Calculated properties

r²SCAN+U gives Co₂Mg₇O₉ (Fm3̄m) a net moment of 0.00 μB/atom.
DFT-r2SCAN gives Ta₁₂CsGe₃C₆Cl₆ (P6̄2m) a bulk modulus of 70 GPa.
DFT-r2SCAN gives a neutral O vacancy in Pb4PtIr3O14 (C2/m) a change of the net moment by a vacancy of 0.00 μB.
DFT-HSE06 predicts that a neutral oxygen vacancy defect in InAs₂O₆ (P6₃) has a change of the net moment by a vacancy of 0.00 μB.
DFT-r2SCAN gives a (100)-oriented ordered ZrGe₀.₇₅Si₁.₂₅ surface (Amm2) a surface energy of 1.34 J/m2.
DFT-r2SCAN gives YTm₆P₃S₆ (P3̄1m) (remark: 4f moments left out) a net moment of 0.00 μB/atom.
DFT-r2SCAN gives a (101)-oriented RhMgP surface (Pnma) a work function of 3.65 eV.
r²SCAN+rVV10 gives CuCa₂AsTe (P6₃/mmc) a shear modulus of 40 GPa and a Young's modulus of 98 GPa.
DFT-r2SCAN gives SrAl2O4 (C2) a net moment of 0.00 μB/atom.
DFT-r2SCAN gives BeSiP₂ (Cmmm) an energy of formation of -0.36 eV/atom.
DFT-HSE06 gives BeB12H10 (C2/c) a calculated least direct gap of 5.53 eV.
the study of a defect (r²SCAN, along one configuration coordinate) predicts that substitutional phosphorus on the sulfur site in Zn₃Li₄S₅ (I4̄m2) has a defect's Huang-Rhys factor of 10.0.
DFT-r2SCAN predicts that NaLaO₄ (Pc) has a calculated band gap of 3.71 eV.
DFT-r2SCAN predicts that MgCu (Pm-3m) has a calculated band gap of 0.00 eV.
DFT-r2SCAN gives Ir₂Nd₂O₇ (Imm2) a volume of 12.7 Å³/atom.
DFT-r2SCAN predicts that Zr₆In₂C₃S₆ (R3̄) has a volume of 19.2 Å³/atom.